Simulation summary

| Formula | Case | Functional | Remark | Result |
|---|---|---|---|---|
| an isolated pair of neutral Ca and Ir atoms | lowest electronic state found, spin-unrestricted | scalar-relativistic r²SCAN | - | 2M_S at R = 0.7 Å 1; 2M_S at R = 0.8 Å 1; 2M_S at R = 0.9 Å 1; 2M_S at R = 1 Å 1; 2M_S at R = 1.1 Å 1; 2M_S at R = 1.2 Å 1 |
| neutral H atom interacting with a neutral Fe atom in vacuum | for the lowest-energy unrestricted determinant found | scalar-relativistic Hartree-Fock | unlike r2SCAN's | 2M_S at R = 1.2 Å 5; 2M_S at R = 1.3 Å 5 |
| an isolated pair of neutral Sr and Lu atoms | lowest electronic state found, spin-unrestricted | scalar-relativistic r²SCAN | - | 2M_S at R = 0.35 Å 1; 2M_S at R = 0.4 Å 1; 2M_S at R = 0.45 Å 3; 2M_S at R = 0.5 Å 3; 2M_S at R = 0.6 Å 3; 2M_S at R = 0.7 Å 3 |
| neutral Nb atom interacting with a neutral Ba atom in vacuum | for the lowest-energy unrestricted determinant found | scalar-relativistic r²SCAN | - | 2M_S at R = 0.35 Å 1; 2M_S at R = 0.4 Å 1; 2M_S at R = 0.45 Å 3; 2M_S at R = 0.5 Å 3; 2M_S at R = 0.7 Å 3; 2M_S at R = 0.8 Å 1 |